Computed values

Within DFT-PBEsol, MnFe3PtCo [Pmm2] (remark: doubtful; without LO-TO splitting) is found to have a highest-frequency Γ mode without LO–TO splitting of 265 1/cm.
ordered HgSe<sub>0.75</sub>S<sub>0.25</sub> [Cm, #8] was studied in PET-MAD-S 1.6+D3(BJ) (machine-learned potential), where its cell volume per atom equals 26.7 A^3/atom.
La3YLu2O9 [P3m1] (-3% biaxial strain in the (10-10) plane) was studied in DFT-r2SCAN, where its energy difference ΔE with respect to the unstrained lattice equals 8.765 meV per atom and its mean in-plane stress σ<sub>∥</sub> (positive = tensile) equals -3.244 GPa.
Within DFT-r2SCAN, Ag<sub>2</sub>Cu<sub>3</sub>Al<sub>5</sub> [Cm, #8] (-1.6% biaxial strain in the (100) plane) is found to have a cell volume per atom of 14.9 A^3/atom.